First-principles data

scalar-relativistic Hartree-Fock predicts that the neon–strontium neutral-atom pair in isolation (energies in the center-of-mass system, collision at zero impact parameter, lowest state found) (remark: not checked against measurements) has a distance of closest approach (at 1000 eV) of 0.4618 Å and a distance of closest approach (at 3000 eV) of 0.3012 Å.

scalar-relativistic MP2 predicts that an isolated pair of neutral Fe and Ta atoms (lowest electronic state found, head-on collision, by centre-of-mass energy) (remark: not checked against measurements; lacks spin-orbit coupling, which matters here) has a distance of closest approach (at 100 eV) of 1.026 Å.

scalar-relativistic MP2 gives a homonuclear pair of neutral fluorine atoms in isolation (energies in the center-of-mass system, collision at zero impact parameter, lowest state found) (remark: not checked against measurements) a distance of closest approach (at 1 eV) of 1.112 Å, a distance of closest approach (at 3 eV) of 1.051 Å, a distance of closest approach (at 10 eV) of 0.935 Å, a distance of closest approach (at 30 eV) of 0.792 Å, a distance of closest approach (at 100 eV) of 0.614 Å and a distance of closest approach (at 1000 eV) of 0.2804 Å.

scalar-relativistic r2SCAN predicts that the arsenic–barium neutral-atom pair in isolation (energies in the center-of-mass system, collision at zero impact parameter, lowest state found) (remark: not checked against measurements) has a distance of closest approach (at 1000 eV) of 0.676 Å and a distance of closest approach (at 3000 eV) of 0.4758 Å.

scalar-relativistic LDA gives an isolated pair of neutral S and Ca atoms (lowest electronic state found, head-on collision, by centre-of-mass energy) (remark: not checked against measurements) a distance of closest approach (at 1000 eV) of 0.4481 Å and a distance of closest approach (at 3000 eV) of 0.2902 Å.

scalar-relativistic CCSD(T) gives an isolated pair of neutral S and Se atoms (lowest electronic state found, head-on collision, by centre-of-mass energy) (remark: not checked against measurements) a distance of closest approach (at 1 eV) of 1.616 Å, a distance of closest approach (at 3 eV) of 1.559 Å, a distance of closest approach (at 10 eV) of 1.434 Å, a distance of closest approach (at 30 eV) of 1.253 Å, a distance of closest approach (at 100 eV) of 0.991 Å and a distance of closest approach (at 300 eV) of 0.734 Å.

scalar-relativistic ωB97M-V gives the iron–thallium neutral-atom pair in isolation (energies in the center-of-mass system, collision at zero impact parameter, lowest state found) (remark: not checked against measurements; lacks spin-orbit coupling, which matters here) a distance of closest approach (at 1 eV) of 2.080 Å, a distance of closest approach (at 3 eV) of 1.931 Å, a distance of closest approach (at 10 eV) of 1.695 Å, a distance of closest approach (at 30 eV) of 1.438 Å and a distance of closest approach (at 100 eV) of 1.143 Å.

scalar-relativistic PBE0 gives the aluminum–selenium neutral-atom pair in isolation (energies in the center-of-mass system, collision at zero impact parameter, lowest state found) (remark: not checked against measurements) a distance of closest approach (at 1 eV) of 1.655 Å, a distance of closest approach (at 3 eV) of 1.590 Å, a distance of closest approach (at 10 eV) of 1.443 Å, a distance of closest approach (at 30 eV) of 1.225 Å, a distance of closest approach (at 100 eV) of 0.931 Å and a distance of closest approach (at 300 eV) of 0.700 Å.

scalar-relativistic PBE0 predicts that the bromine–mercury neutral-atom pair in isolation (energies in the center-of-mass system, collision at zero impact parameter, lowest state found) (remark: not checked against measurements) has a distance of closest approach (at 1 eV) of 2.044 Å, a distance of closest approach (at 3 eV) of 1.916 Å, a distance of closest approach (at 10 eV) of 1.706 Å, a distance of closest approach (at 30 eV) of 1.468 Å, a distance of closest approach (at 100 eV) of 1.191 Å and a distance of closest approach (at 300 eV) of 0.950 Å.

scalar-relativistic r2SCAN predicts that a homonuclear pair of neutral bismuth atoms in isolation (energies in the center-of-mass system, collision at zero impact parameter, lowest state found) (remark: not checked against measurements; lacks spin-orbit coupling, which matters here) has a distance of closest approach (at 1 eV) of 2.156 Å, a distance of closest approach (at 3 eV) of 2.067 Å, a distance of closest approach (at 10 eV) of 1.883 Å, a distance of closest approach (at 30 eV) of 1.648 Å and a distance of closest approach (at 100 eV) of 1.358 Å.

scalar-relativistic CCSD(T) gives the aluminum–tin neutral-atom pair in isolation (energies in the center-of-mass system, collision at zero impact parameter, lowest state found) (remark: not checked against measurements; the basis may hold a barely bound electron too tightly) a distance of closest approach (at 3000 eV) of 0.3626 Å.

scalar-relativistic Hartree-Fock predicts that the iridium–mercury neutral-atom pair in isolation (energies in the center-of-mass system, collision at zero impact parameter, lowest state found) (remark: not checked against measurements) has a distance of closest approach (at 300 eV) of 1.035 Å, a distance of closest approach (at 1000 eV) of 0.789 Å and a distance of closest approach (at 3000 eV) of 0.594 Å.

scalar-relativistic PBE0 predicts that the manganese–bismuth neutral-atom pair in isolation (energies in the center-of-mass system, collision at zero impact parameter, lowest state found) (remark: not checked against measurements; lacks spin-orbit coupling, which matters here) has a distance of closest approach (at 1 eV) of 2.082 Å, a distance of closest approach (at 3 eV) of 1.945 Å, a distance of closest approach (at 10 eV) of 1.717 Å, a distance of closest approach (at 30 eV) of 1.460 Å, a distance of closest approach (at 100 eV) of 1.167 Å and a distance of closest approach (at 300 eV) of 0.904 Å.

scalar-relativistic ωB97M-V gives the molybdenum–iridium neutral-atom pair in isolation (energies in the center-of-mass system, collision at zero impact parameter, lowest state found) (remark: not checked against measurements; lacks spin-orbit coupling, which matters here) a distance of closest approach (at 1 eV) of 1.728 Å, a distance of closest approach (at 3 eV) of 1.671 Å, a distance of closest approach (at 10 eV) of 1.551 Å, a distance of closest approach (at 30 eV) of 1.387 Å and a distance of closest approach (at 100 eV) of 1.167 Å.

scalar-relativistic ωB97M-V gives the lanthanum–tungsten neutral-atom pair in isolation (energies in the center-of-mass system, collision at zero impact parameter, lowest state found) (remark: not checked against measurements) a distance of closest approach (at 1000 eV) of 0.758 Å and a distance of closest approach (at 3000 eV) of 0.560 Å.

scalar-relativistic r2SCAN predicts that an isolated pair of neutral Se and Ta atoms (lowest electronic state found, head-on collision, by centre-of-mass energy) (remark: not checked against measurements; lacks spin-orbit coupling, which matters here) has a distance of closest approach (at 1 eV) of 1.758 Å, a distance of closest approach (at 3 eV) of 1.709 Å, a distance of closest approach (at 10 eV) of 1.590 Å, a distance of closest approach (at 30 eV) of 1.406 Å, a distance of closest approach (at 100 eV) of 1.146 Å and a distance of closest approach (at 300 eV) of 0.904 Å.

scalar-relativistic PBE0 gives the vanadium–lanthanum neutral-atom pair in isolation (energies in the center-of-mass system, collision at zero impact parameter, lowest state found) (remark: not checked against measurements) a distance of closest approach (at 1 eV) of 1.811 Å, a distance of closest approach (at 3 eV) of 1.718 Å, a distance of closest approach (at 10 eV) of 1.554 Å, a distance of closest approach (at 30 eV) of 1.351 Å, a distance of closest approach (at 100 eV) of 1.089 Å and a distance of closest approach (at 300 eV) of 0.856 Å.

scalar-relativistic Hartree-Fock predicts that an isolated pair of neutral Cl and Hf atoms (lowest electronic state found, head-on collision, by centre-of-mass energy) (remark: not checked against measurements; lacks spin-orbit coupling, which matters here) has a distance of closest approach (at 1 eV) of 1.804 Å, a distance of closest approach (at 3 eV) of 1.736 Å, a distance of closest approach (at 10 eV) of 1.583 Å, a distance of closest approach (at 30 eV) of 1.362 Å and a distance of closest approach (at 100 eV) of 1.071 Å.

scalar-relativistic CCSD(T) predicts that an isolated pair of neutral H and K atoms (lowest electronic state found, head-on collision, by centre-of-mass energy) (remark: not checked against measurements) has a distance of closest approach (at 3000 eV) of 0.0615 Å.

scalar-relativistic CCSD(T) gives the sulfur–gold neutral-atom pair in isolation (energies in the center-of-mass system, collision at zero impact parameter, lowest state found) (remark: not checked against measurements) a distance of closest approach (at 1 eV) of 1.735 Å, a distance of closest approach (at 3 eV) of 1.662 Å, a distance of closest approach (at 10 eV) of 1.510 Å, a distance of closest approach (at 30 eV) of 1.311 Å, a distance of closest approach (at 100 eV) of 1.061 Å and a distance of closest approach (at 300 eV) of 0.836 Å.

scalar-relativistic PBE0 predicts that the zirconium–rhodium neutral-atom pair in isolation (energies in the center-of-mass system, collision at zero impact parameter, lowest state found) (remark: not checked against measurements) has a distance of closest approach (at 1 eV) of 1.643 Å, a distance of closest approach (at 3 eV) of 1.596 Å, a distance of closest approach (at 10 eV) of 1.489 Å, a distance of closest approach (at 30 eV) of 1.332 Å, a distance of closest approach (at 100 eV) of 1.114 Å and a distance of closest approach (at 300 eV) of 0.904 Å.

scalar-relativistic Hartree-Fock predicts that a homonuclear pair of neutral oxygen atoms in isolation (energies in the center-of-mass system, collision at zero impact parameter, lowest state found) (remark: not checked against measurements; the basis may hold a barely bound electron too tightly) has a distance of closest approach (at 30 eV) of 0.735 Å.

scalar-relativistic CCSD(T) predicts that the zirconium–palladium neutral-atom pair in isolation (energies in the center-of-mass system, collision at zero impact parameter, lowest state found) (remark: not checked against measurements) has a distance of closest approach (at 1000 eV) of 0.681 Å and a distance of closest approach (at 3000 eV) of 0.4812 Å.

scalar-relativistic LDA predicts that a homonuclear pair of neutral tellurium atoms in isolation (energies in the center-of-mass system, collision at zero impact parameter, lowest state found) (remark: not checked against measurements) has a distance of closest approach (at 1 eV) of 2.000 Å, a distance of closest approach (at 3 eV) of 1.933 Å, a distance of closest approach (at 10 eV) of 1.784 Å, a distance of closest approach (at 30 eV) of 1.566 Å, a distance of closest approach (at 100 eV) of 1.270 Å and a distance of closest approach (at 300 eV) of 1.008 Å.

scalar-relativistic CCSD(T) gives an isolated pair of neutral Zn and In atoms (lowest electronic state found, head-on collision, by centre-of-mass energy) (remark: not checked against measurements) a distance of closest approach (at 1 eV) of 2.158 Å, a distance of closest approach (at 3 eV) of 1.935 Å, a distance of closest approach (at 10 eV) of 1.651 Å, a distance of closest approach (at 30 eV) of 1.384 Å, a distance of closest approach (at 100 eV) of 1.113 Å and a distance of closest approach (at 300 eV) of 0.874 Å.

scalar-relativistic MP2 gives the rhodium–cadmium neutral-atom pair in isolation (energies in the center-of-mass system, collision at zero impact parameter, lowest state found) (remark: not checked against measurements) a distance of closest approach (at 1 eV) of 2.030 Å, a distance of closest approach (at 3 eV) of 1.911 Å, a distance of closest approach (at 10 eV) of 1.709 Å, a distance of closest approach (at 30 eV) of 1.474 Å, a distance of closest approach (at 100 eV) of 1.198 Å and a distance of closest approach (at 300 eV) of 0.942 Å.

scalar-relativistic r2SCAN gives the calcium–yttrium neutral-atom pair in isolation (energies in the center-of-mass system, collision at zero impact parameter, lowest state found) (remark: not checked against measurements) a distance of closest approach (at 1000 eV) of 0.560 Å and a distance of closest approach (at 3000 eV) of 0.3841 Å.

scalar-relativistic LDA predicts that the niobium–iodine neutral-atom pair in isolation (energies in the center-of-mass system, collision at zero impact parameter, lowest state found) (remark: not checked against measurements) has a distance of closest approach (at 1 eV) of 1.979 Å, a distance of closest approach (at 3 eV) of 1.907 Å, a distance of closest approach (at 10 eV) of 1.748 Å, a distance of closest approach (at 30 eV) of 1.533 Å, a distance of closest approach (at 100 eV) of 1.240 Å and a distance of closest approach (at 300 eV) of 0.964 Å.

scalar-relativistic Hartree-Fock gives the calcium–lanthanum neutral-atom pair in isolation (energies in the center-of-mass system, collision at zero impact parameter, lowest state found) (remark: not checked against measurements) a distance of closest approach (at 1000 eV) of 0.610 Å and a distance of closest approach (at 3000 eV) of 0.4234 Å.

scalar-relativistic r2SCAN gives the carbon–barium neutral-atom pair in isolation (energies in the center-of-mass system, collision at zero impact parameter, lowest state found) (remark: not checked against measurements) a distance of closest approach (at 1 eV) of 1.578 Å, a distance of closest approach (at 3 eV) of 1.498 Å, a distance of closest approach (at 10 eV) of 1.340 Å, a distance of closest approach (at 30 eV) of 1.145 Å, a distance of closest approach (at 100 eV) of 0.898 Å and a distance of closest approach (at 300 eV) of 0.657 Å.

scalar-relativistic LDA predicts that the nickel–zinc neutral-atom pair in isolation (energies in the center-of-mass system, collision at zero impact parameter, lowest state found) (remark: not checked against measurements) has a distance of closest approach (at 1 eV) of 1.691 Å, a distance of closest approach (at 3 eV) of 1.591 Å, a distance of closest approach (at 10 eV) of 1.415 Å, a distance of closest approach (at 30 eV) of 1.213 Å, a distance of closest approach (at 100 eV) of 0.976 Å and a distance of closest approach (at 300 eV) of 0.760 Å.

scalar-relativistic CCSD(T) predicts that the iron–lutetium neutral-atom pair in isolation (energies in the center-of-mass system, collision at zero impact parameter, lowest state found) (remark: not checked against measurements; less sure, as one determinant describes the pair poorly) has a distance of closest approach (at 1 eV) of 1.796 Å, a distance of closest approach (at 3 eV) of 1.664 Å and a distance of closest approach (at 10 eV) of 1.448 Å.